Formula  Case  Method  Remark  log10(R_Mo(110)/R_SiO2) for uptake at 250 °C
bare Mo(110) versus amorphous SiO2 with 4.1 OH per nm²  initial uptake of MoOCl4 after the inhibitor bis(dimethylamino)dimethylsilane (100 Pa; a layer with a one-molecule gap in each cell wherever it stays), precursor at 10 Pa  transition-state theory on r²SCAN+rVV10 (no better than guessing on published processes)  this method missed its lab check on sticking probabilities; first steps on ideal surfaces, not a film's selectivity; one patch of a glass that a learned potential made; the slab has a lower form; this approach missed its lab check on selectivity; uptake on Mo(110) is rough  5.2